First-principles data

cubic magnesia (MgO) [#225], (110)-oriented surface, 7.5 Å thick film; r2SCAN+D4; ionization potential (IP): 4.78 eV [observed: MgO (Fm-3m): ionisation energy = 6.7 eV (MIES)]
2H-cadmium(II) iodide, ultrathin sheet, 2L; LAK; ionization potential (IP): 6.57 eV